revPBE+D3(BJ) run on GaAl2N3 (Cmc21) (remark: doubtful: it includes the strain energy of another functional's geometry) finished: ΔE_f = -1.1 eV/atom
DFT (r2SCAN) run on Cu(1 1 0), slab thickness = 8.9 Å finished: calculated bandgap = 0.0 eV; vs experiment: bulk Cu (Fm-3m): band gap = 0 eV (a metal, no gap)
DFT (r2SCAN) run on rhombohedral In5P3Sb2(11-20) (R3m), slab thickness = 4.3 Å finished: E_vac − E_VBM = 5.3 eV
TPSS run on β-Ge3N4 (P63/m), (0001) surface, 7.7 Å film finished: electron affinity χ = 5.0 eV
PET-OMat-S (machine-learned potential) run on monoclinic Cd2ZnMg3Te6 (Cm) finished: volume = 34 Å3/atom
PET-OMat-S (machine-learned potential) run on orthorhombic Ga3Sc2Y2N7 (Imm2) finished: ΔE_f = -1.0 eV/atom
DFT (PBEsol) run on monoclinic NbYO4(0 1 0), slab thickness = 5.5 Å finished: E_surf = 1.3 J/m^2
DFT (PBE) run on In4AlSb5 (Imm2), (100) surface, 9.1 Å film (remark: doubtful: it includes the strain energy of another functional's geometry) finished: E_surf = 0.4 J/m^2
DFT (r2SCAN) run on O3-type CrNaS2, P(S), 7.14% P doping finished: total spin magnetic moment of the cell = 20 μ_B, largest atomic spin magnetic moment = 3.071 μ_B
DFT (PBEsol) run on monoclinic Al4GaInP6 (Cm) (remark: doubtful) finished: m_e* = 0.33 m₀
DFT (PBEsol) run on tetragonal Ta2Si (I4/mcm), As(Si), 25% As doping finished: DOS near E_F (about ±0.4 eV) = 0.623 states/eV per atom
MACE-MPA-0+D3(BJ) (machine-learned potential) run on rhombohedral Co3IrSi4 (R3), V(Ir)^{×}, supercell size: 32 atoms, reference: pure elements finished: ΔE_f = 2.0 eV
HSE06@PBE run on monoclinic Mg2GeZnO4 (P2/m) finished: calculated bandgap = 2.7 eV
r2SCAN+rVV10 run on hcp Cd, Pb(Cd), +2% biaxial strain in the (0001) plane, 1/36 doping (remark: doubtful: it includes the strain energy of another functional's geometry) finished: ΔE_sub = 0.8 eV
DFT (r2SCAN) run on orthorhombic CsCNS (Pnma), Sb(S), 25% Sb doping (remark: doubtful) finished: largest atomic spin magnetic moment = 0.104 μ_B
r2SCAN+rVV10 run on orthorhombic VTaH(0 1 0) (Fdd2), slab thickness = 6.8 Å finished: DOS near E_F (about ±0.2 eV) = 0.715 states/eV per atom
revTPSS run on tetragonal SnMg2SiN4 (I-4), Sn(Mg)^{×} (site 1 of 2), supercell size: 32 atoms, reference: pure elements (remark: doubtful: it includes the strain energy of another functional's geometry) finished: ΔE_f = 4.5 eV
PET-MAD-S 1.6 (machine-learned potential) run on wurtzite MgSe(10-10) (P6_3mc), slab thickness = 7.3 Å finished: E_surf = 0.5 J/m^2
DFT (r2SCAN) run on tetragonal VNbO4 (I4_1md) finished: calculated bandgap = 0.2 eV
PBE+D3(BJ) run on wurtzite BP (P63mc), (10-10) surface, 16.5 Å film finished: electron affinity χ = 4.5 eV
DFT (PBEsol) run on hcp Ni (P63/mmc), (0001) surface, 14.1 Å film finished: DOS near E_F (about ±0.2 eV) = 1.995 states/eV per atom, degree of spin polarisation around E_F = -82.90 %, largest atomic spin magnetic moment = 0.663 μ_B
r2SCAN+D3(BJ) run on rhombohedral AsI3 (R-3) finished: Hill shear modulus = 8.62 GPa, Hill Young's modulus E_H = 18.68 GPa, elastic stiffness coefficient c11 = 26.21 GPa, elastic stiffness coefficient c12 = 2.85 GPa, elastic stiffness coefficient c13 = 0.15 GPa, elastic stiffness coefficient c33 = 13.15 GPa
DFT (LDA) run on tetragonal AuNaF4 (I4/mcm), Sn(Au), 1 in every 4 substituted finished: total spin magnetic moment of the cell = 1 μ_B, largest atomic spin magnetic moment = 0.572 μ_B
DFT (PBE) run on trigonal ZnMgSSe (P3m1) finished: calculated bandgap = 2.0 eV
DFT (r2SCAN) run on orthorhombic RuZrSi2(0 1 0) (Pmc2_1), slab thickness = 14.1 Å (remark: doubtful: it includes the strain energy of another functional's geometry) finished: E_surf = 2.6 J/m^2
DFT (LDA) run on Mg3Zn5O8 (Amm2), neutral Mg vacancy (site 2 of 2), 32-atom cell finished: average outward relaxation of the first-neighbor shell around the defect = 0.221 Å, maximum displacement of a host atom from its unrelaxed position = 0.297 Å
DFT (PBE) run on AlB2-type ZrB2, V(Zr)^{×}, 24-atom host supercell finished: average outward relaxation of the first-neighbor shell around the defect = -0.004 Å, maximum displacement of a host atom from its unrelaxed position = 0.015 Å
DFT (PBE) run on hexagonal Al4P2S3(11-20) (P-6m2), slab thickness = 11.3 Å finished: DOS near E_F (about ±0.2 eV) = 0.165 states/eV per atom
hybrid DFT (HSE06) run on Hf3S5Se, two-dimensional (2D) nanosheet finished: E_vac − E_VBM = 6.8 eV
DFT (r2SCAN) run on Nb2CAs MAX phase (P6_3/mmc), Ge(As), 1 in every 8 substituted finished: ΔE_sub = 0.6 eV
MACE-MPA-0 (machine-learned potential) run on monoclinic Sn3Si11C2 (Cm) finished: ΔE_f = 0.3 eV/atom
DFT (LDA) run on rhombohedral Al2CS (R3m) (remark: doubtful: it includes the strain energy of another functional's geometry) finished: ΔE_f = -0.5 eV/atom